Calculated properties

the learned potential PET-OMATPES predicts that the Ni-Rh-Al compound NiRhAl4 (R-3m, No. 166) has a height above the crystal of the lowest other structure found, as a learned potential alone relaxes both of -82 meV per atom.